Calculated properties

compound	symmetry	system	theory	remark	result
RhBaO6I	P312	under 10 GPa	r²SCAN+rVV10	doubtful	directionally averaged hole effective mass (harmonic mean) 3.699 m_e
A-type Y2O3	P-3m1	-3% uniaxial strain along [11-20]	GLLB-SC	-	directionally averaged hole effective mass (harmonic mean) 1.118 m_e
CaMgZn2Se4	P1	-	r2SCAN	-	directionally averaged hole effective mass (harmonic mean) 0.492 m_e; ΔE relative to the Amm2 configuration -7.983 meV per atom
CdBH5	C2/c	ε_biax = -1.5% in the (001) plane	LDA	-	directionally averaged hole effective mass (harmonic mean) 0.959 m_e
ordered Sn1.5Si1.5N4	C2	+1.5% [001] uniaxial strain	r2SCAN	doubtful	directionally averaged hole effective mass (harmonic mean) 1.542 m_e
Ca4H6BrCl	C2/m	[010] axis strained by +3%, remaining dimensions unchanged	AM05	-	directionally averaged hole effective mass (harmonic mean) 0.215 m_e
Rh3CoAs4P4	P1	-	LAK	-	directionally averaged hole effective mass (harmonic mean) 0.281 m_e
Cd5Mg2Te7 (cadmium magnesium telluride)	R3m	[0001] axis strained by -2.4%, remaining dimensions unchanged	PBEsol	-	directionally averaged hole effective mass (harmonic mean) 0.230 m_e; E_strain 4.043 meV per atom; stress along the uniaxial loading direction (positive for tension) -1.555 GPa
NbF5 (niobium fluoride)	P4/n	under 6 GPa	EV93	doubtful	directionally averaged hole effective mass (harmonic mean) 5.835 m_e
Pb2HfS4 (lead hafnium sulfide)	Pbam	-	r2SCAN	doubtful	directionally averaged hole effective mass (harmonic mean) 0.533 m_e
Sn5CdSe6 (tin cadmium selenide)	C2/m	-	r2SCAN	doubtful: the gap is so narrow that the bands may be inverted	directionally averaged hole effective mass (harmonic mean) 0.154 m_e
InSe	-	sheet, +1.6% uniaxial strain along a shortest lattice vector, other dimensions held	PBEsol	doubtful	directionally averaged hole effective mass (harmonic mean) 4.378 m_e
K5CuO2Te	P4/mmm	-	PBEsol	doubtful	directionally averaged hole effective mass (harmonic mean) 2.699 m_e
C17H22B10	P-1	under 1.5 GPa	HSE06+D3(BJ)	doubtful	directionally averaged hole effective mass (harmonic mean) 3.070 m_e
Lu2Hf2O7 (lutetium hafnium oxide)	C2/m	-	PBEsol	-	directionally averaged hole effective mass (harmonic mean) 1.656 m_e; median of the energy distribution of optical transitions 8.883 eV
Ag4SiGeS6	P1	-2% uniaxial strain along [100]	PBEsol	-	directionally averaged hole effective mass (harmonic mean) 0.559 m_e; E_strain 1.474 meV per atom; stress along the uniaxial loading direction (positive for tension) -1.044 GPa
NiAs-type BeSe	-	under 8 GPa	GLLB-SC	-	directionally averaged hole effective mass (harmonic mean) 0.404 m_e
LaYO3 (lanthanum yttrium oxide)	R-3	-	r2SCAN	-	directionally averaged hole effective mass (harmonic mean) 1.510 m_e
Cu2HgSiSeS2Te	Cm	+2% uniaxial strain along [001]	r²SCAN+D3(BJ)+SOC	doubtful	directionally averaged hole effective mass (harmonic mean) 0.806 m_e
ScHOSe	P21/m	-	HSE06	doubtful	directionally averaged hole effective mass (harmonic mean) 0.622 m_e
ordered Ca0.5Sr0.5InCl3	R3	-	HSE06	doubtful	directionally averaged hole effective mass (harmonic mean) 5.206 m_e
TlKC2O6	R-3	-	WC	doubtful	directionally averaged hole effective mass (harmonic mean) 3.289 m_e
C7H11NO4	P21	under 2 GPa	LDA	-	directionally averaged hole effective mass (harmonic mean) 2.604 m_e
SnBaSb2O8	C2/m	-	r2SCAN	doubtful	directionally averaged hole effective mass (harmonic mean) 2.470 m_e
Pt2SnS3Se3	P3m1	ε_biax = -2.4% in the (0001) plane	EV93	-	directionally averaged hole effective mass (harmonic mean) 0.590 m_e
SrGeF	R-3m	-	r2SCAN	-	directionally averaged hole effective mass (harmonic mean) 0.870 m_e
TeBr3	Cm	-	r²SCAN+D3(BJ)	doubtful	directionally averaged hole effective mass (harmonic mean) 2.567 m_e
Cs2H2SSe	P-1	at 1.5 GPa	PBEsol	-	directionally averaged hole effective mass (harmonic mean) 0.688 m_e; median of the energy distribution of optical transitions 7.013 eV
SrCsCO3F	P-6m2	ε_biax = -2% in the (11-20) plane	TASK	doubtful	directionally averaged hole effective mass (harmonic mean) 2.463 m_e
HfRuCl6	P-31m	-	rev-vdW-DF2	doubtful	directionally averaged hole effective mass (harmonic mean) 7.876 m_e
BaZrN2 (barium zirconium nitride)	P4/nmm	-1.5% [001] uniaxial strain	r2SCAN	-	directionally averaged hole effective mass (harmonic mean) 0.541 m_e; E_strain 1.455 meV per atom; stress along the uniaxial loading direction (positive for tension) -1.615 GPa
K3AlP2 (potassium aluminum phosphide)	C2/c	-	HSE06	doubtful	directionally averaged hole effective mass (harmonic mean) 1.830 m_e